{"compound": "orthorhombic CuSbS", "space_group": "Pnma", "method": "r2SCAN", "volume [Å³/atom]": 22.5}